crystal	symmetry	method	E$_{f}$ [eV per atom]
Np$_{2}$CaSrO$_{8}$	P2/c, #13	r2SCAN meta-GGA	-3.22
AuAg$_{3}$Ca$_{4}$	Pmm2, #25	r2SCAN meta-GGA	-0.44
Ni9GaGe2	P4/mmm	r2SCAN meta-GGA	-0.26
Al$_{3}$ZnPt$_{4}$Ca$_{2}$	P$\bar{4}$m2, #115	r2SCAN meta-GGA	-1.03
In$_{2}$Sr$_{3}$Ba	Pmc2$_{1}$, #26	r2SCAN meta-GGA	-0.42
Ni$_{3}$La$_{3}$Si	C2/m, #12	r2SCAN meta-GGA	-0.45
Cu$_{3}$Ni$_{2}$Sr	P6/mmm, #191	r2SCAN meta-GGA	-0.01
η-Ru$_{2}$Zr$_{4}$N	-	r2SCAN meta-GGA	-0.94